DFT results

According to r²SCAN+rVV10, interstitial H at the coincidence interface of NiAl(110) with two sheets of graphene (one solute per 1.04 nm² of interface, 9:20 surface-cell match, rotation angle 30°, graphene under 0.8% and -1.2% in-plane strain) (remark: not checked against measurements; an idealized interface, with no sites tried inside the graphene) has an E_seg,FS (interstitial site in bulk NiAl, solute on the NiAl fracture surface, negative if favourable) of -1.21 eV.